When Ag on Ti's site in tetragonal SrTiO3 (I4/mcm) (charge +1, atom: Ag with 6 O at 1.98 Å, part of the defect) is calculated with r²SCAN ΔSCF (remark: such values missed their lab check, which had only other elements; metastable, as the same atoms form a lower defect), the initial-state contribution to the Ag 3d core-level shift relative to substitutional Ag on the Ti site in charge state -3 is 7.48 eV.